Calculated properties

[optB86b-vdW] NbWSeS3 in Pm: density = 6.51 g/cm³, energy above the convex hull of competing phases = 18 meV/atom, DOS(EF) = 0.42 per eV per atom
[r²SCAN+U] KCu2MnO6 in R-3, No. 148: largest site-resolved magnetic moment = 2.64 μB, Js = 0.00 T, abs(P(EF)) = 100 %, energetic preference for ferromagnetism over the lowest-lying alternative ordering = -58.6 meV per magnetic atom